r2SCAN meta-GGA gives Na4Si2Se5 (P-1) an electrons per atom (filled shells, Si 3p) of 2.4, an electrons per atom (filled shells, Se 4p) of 4.9 and a band centre from the valence band top (filled shells, Se 4p) of -1.66 eV.
r2SCAN meta-GGA gives intermetallic NiRuIr2 (P4/mmm) an absorption of a small sphere in water (400 to 700 nm) of 7.3 μm²/μm³ and an absorption of a small sphere in water (700 to 1350 nm) of 1.8 μm²/μm³.
r2SCAN+rVV10 gives potassium oxide (K3O) (C2/m) an energy of formation of -0.9 eV/atom.
r2SCAN meta-GGA gives intermetallic Ba5SrIn6 (Immm) (remark: metallic, and in good metals electrons carry most of the heat) a bulk over shear modulus of 1.56, a longitudinal sound speed of 2.89 km/s, a transverse sound speed of 1.70 km/s, a mean sound speed of 1.88 km/s, a Debye temperature of 166 K and a minimum lattice thermal conductivity of 0.31 W/(m K).
r2SCAN meta-GGA gives Mg2Rh5SnP2 (P4/mbm) an electrons per atom (filled shells, Rh 4d) of 8.4, a band centre from the Fermi level (filled shells, Rh 4d) of -3.21 eV, an electrons per atom (filled shells, Sn 5s) of 1.4, a band centre from the Fermi level (filled shells, Sn 5s) of -8.75 eV, an electrons per atom (filled shells, Sn 5p) of 2.8 and a band centre from the Fermi level (filled shells, Sn 5p) of -4.03 eV.
r2SCAN+U+rVV10 gives FrTiBr3 (C2/m) an electron density of states mass of 15 m_e, an effective density of conduction states at 300 K of 1.4e+21 per cm³, a distance to the next conduction band of its spin of 0.01 eV, a hole mass of 16 m_e, a hole density of states mass of 11 m_e and an effective density of valence states at 300 K of 8.9e+20 per cm³.
r2SCAN meta-GGA predicts that Cu2HgSiSeS3 (Cm) has a bulk modulus of 76 GPa.
r2SCAN shifted to the HSE06 gap predicts that sodium lead chloride (Na4PbCl6) (Cmcm) has a refractive index at 589 nm (along a) of 1.83, a refractive index at 589 nm (along b) of 1.79 and a refractive index at 589 nm (along c) of 1.77.
r2SCAN meta-GGA gives strontium cobalt carbide (SrCoC) (P21/c) a states at the Fermi level per eV per atom of its element (Sr 4d) of 0.12, a states at the Fermi level per eV per atom of its element (Co 3d) of 0.18 and a states at the Fermi level per eV per atom of its element (C 2p) of 0.059.
r2SCAN meta-GGA gives lutetium protactinium oxide (LuPaO4) (P4/mmm) a field gradient Vzz (Lu) of -0.031 ×10²¹ V/m², a field gradient's asymmetry (Lu) of 0.00, a quadrupole coupling size (Lu) of 2.60 MHz, a highest NQR line (Lu) of 0.558 MHz, a field gradient Vzz (Pa) of 6.00 ×10²¹ V/m² and a field gradient's asymmetry (Pa) of 0.00.
r2SCAN meta-GGA predicts that ordered FeAs1.5P0.5 (Pm) has an elastic constant (C44) of 92.0 GPa, an elastic constant (C55) of 173 GPa, an elastic constant (C66) of 163 GPa, an elastic constant (C15) of -0.6 GPa, an elastic constant (C25) of -1.6 GPa and an elastic constant (C35) of -5.8 GPa.
r2SCAN meta-GGA predicts that intermetallic Fe2Ni3Pt3 (Pmmm) has an energy of formation of -0.3 eV/atom.